Calculated properties

compound & space group & system & theory & remark & hole conductivity effective mass (directional harmonic mean) [mₑ] \\
\hline
AgGaP$_2$Se$_5$S & P1, #1 & - & HLE17 & doubtful & 0.925 \\
Mg$_2$CdHgZnS$_5$ & Cm, #8 & - & HSE06 & doubtful & 0.553 \\
ZnSiN$_2$ & R-3m, #166 & +2.4% [0001] uniaxial strain, lateral dimensions fixed & mBJ & - & 0.730 \\
Na$_3$TaS$_4$ & P-43m, #215 & - & r2SCAN & doubtful & 4.446 \\